DFT results

compound & case & theory & a-axis length [Å] & b [Å] & ⟨d_NN⟩ [Å] & distance between the outermost atomic planes [Å] \\
\hline
Zr2ZnIn & (100) film, about 11 Å thick ({110} on the underlying tetragonal axes) & PBEsol & 4.329 & 8.350 & 2.954 & 8.892 \\